DFT results

MACE-MPA-0 (machine-learned potential) gives tetragonal Ti-Co-Pd compound Ti2Co2Pd [P4/mbm] a ΔE_f of -0.42 eV atom⁻¹.